DFT results

Q: What does PBEsol on HSE06 geometries give for Ta_{Hf} in ZrHfO₄ (Pc) (polar orthorhombic phase, Hf and Zr in alternate (001) planes, charge -2, spin 1/2, about C1 symmetry, nucleus: Hf with 7 O at 2.06 to 2.44 Å, 3.13 Å from the atom with the most spin) (remark: this charge is never the stable one)?
A: The net spin on the atom (in its Voronoi cell) is 0.095 electrons.

Q: What does DD-PBE0 on HSE06 geometries give for an interstitial hydrogen atom paired with vanadium at the silicon position in 4H-SiC (4H polytype, charge 0, spin 1, on the quasi-cubic site of Si, about Cs symmetry, nucleus: Si with 4 C at 1.84 to 1.93 Å, 2.73 Å from the atom with the most spin, mean of 2 alike)?
A: The net spin on the atom (in its Voronoi cell) is 0.018 electrons.

Task: estimate the HSE06 result for C on O's site next to Si on Hf's site in HfO2 (Pca21) (charge -1, spin 1/2, on the O site with 4 Hf at a mean 2.18 Å, about C1 symmetry, nucleus: Hf with 6 O at 2.04 to 2.35 Å and 1 C at 2.33 Å, 2.33 Å from the atom with the most spin) (remark: this charge is never the stable one; the electron may be partly the host's own).
Answer: net spin on the atom (in its Voronoi cell) 0.042 electrons, net s spin on the atom (in its PAW sphere) 0.002 electrons, net p spin on the atom (in its PAW sphere) 0.006 electrons and net d spin on the atom (in its PAW sphere) 0.027 electrons

Q: What does DD-PBE0 on HSE06 geometries give for a Sb_{Sn}-Ga_{Sn} pair in rutile SnO₂ (charge +1, spin 1/2, about Cs symmetry, nucleus: Sn with 6 O at 2.05 to 2.09 Å, 4.72 Å from the atom with the most spin, mean of 2 alike)?
A: The net spin on the atom (in its Voronoi cell) is 0.000 electrons.

Q: What does r2SCAN on HSE06 geometries give for a Va_{Ga}-Si_{As} pair in zincblende GaAs (charge -1, spin 1/2, about Cs symmetry, nucleus: Si with 3 Ga at 2.40 Å, part of the defect, 4.15 Å from the atom with the most spin) (remark: this charge is never the stable one)?
A: The net spin on the atom (in its Voronoi cell) is -0.001 electrons.

Task: estimate the HSE06 result for a Naᵢ-Au_{Si} pair in Si-I (charge +1, spin 1/2, about Cs symmetry, nucleus: Si with 3 Si at 2.28 to 2.47 Å, 1 Au at 2.49 Å and 1 Na at 2.57 Å, 3.84 Å from the atom with the most spin) (remark: the ground state is unsure).
Answer: net spin on the atom (in its Voronoi cell) -0.019 electrons, net s spin on the atom (in its PAW sphere) -0.003 electrons, net p spin on the atom (in its PAW sphere) -0.013 electrons and net d spin on the atom (in its PAW sphere) 0.003 electrons

Task: estimate the r2SCAN on HSE06 geometries result for an Oᵢ-Si_{La} pair in hexagonal La₂O₃ (charge +2, spin 1/2, about Cs symmetry, nucleus: La with 7 O at 2.31 to 2.73 Å, 3.3 Å from the atom with the most spin, mean of 2 alike).
Answer: net spin on the atom (in its Voronoi cell) 0.001 electrons

Task: estimate the HSE06 result for interstitial Ir in alpha-Al2O3 (R-3c) (charge -2, spin 1/2, about C1 symmetry, nucleus: Ir with 4 Al at 2.21 to 2.53 Å and 4 O at 2.28 to 2.51 Å, part of the defect and with the most spin) (remark: a lower, rearranged state exists).
Answer: net spin on the atom (in its Voronoi cell) 0.662 electrons, net s spin on the atom (in its PAW sphere) 0.363 electrons, net p spin on the atom (in its PAW sphere) 0.003 electrons, net d spin on the atom (in its PAW sphere) 0.570 electrons and net f spin on the atom (in its PAW sphere) 0.001 electrons

Q: What does PBEsol on HSE06 geometries give for a Va_{Si}-Ti_{Hf} pair in hafnon (HfSiO₄) (charge -3, spin 1/2, about Cs symmetry, nucleus: Hf with 8 O at 1.92 to 2.36 Å, 4.5 Å from the atom with the most spin)?
A: The net spin on the atom (in its Voronoi cell) is 0.004 electrons.

Q: What does DD-PBE0 on HSE06 geometries give for Cd_{Si} in low quartz (SiO₂) (charge +2, spin 2, about C2 symmetry, nucleus: Si with 4 O at 1.60 to 1.63 Å, 3.44 Å from the atom with the most spin, mean of 2 alike) (remark: a lower, rearranged state exists; the ground state is unsure)?
A: The net spin on the atom (in its Voronoi cell) is -0.001 electrons.